Computed values

With r²SCAN+rVV10, we obtain for SiH4 adsorbed on amorphous Si3N4 (F: 4.3 nm⁻², NH: 4.3 nm⁻²) (coverage 0.86 per nm², intact) (remark: not checked against measurements; one small patch, and a learned potential made the glass; the surface is metastable, as it has a lower form) an E_slab+ads − E_slab − E_ads,free of -0.28 eV.
Calculations on adsorbed BH3 on a bare monoclinic HfO2 (-111) surface (coverage 0.76 per nm², intact) with RPBE-D3//r²SCAN+rVV10 (remark: not checked against measurements; counts from the monomer, though the vapour can be largely dimers) yield an E_slab+ads − E_slab − E_ads,free of -2.01 eV.
With RPBE-D3//r²SCAN+rVV10, we obtain for Co(CO)3(NO) on the 2×1 reconstructed Si(100) surface terminated by one Cl per dimer atom (coverage 0.85 per nm², intact) (remark: not checked against measurements) an E_slab+ads − E_slab − E_ads,free of -0.27 eV.
With rev-vdW-DF2//r²SCAN+rVV10, we obtain for benzaldehyde adsorbed on amorphous SiO2 with 4.1 F per nm² (coverage 0.69 per nm², intact) (remark: not checked against measurements; one small patch, and a learned potential made the glass; the surface is metastable, as it has a lower form) an E_slab+ads − E_slab − E_ads,free of -0.67 eV.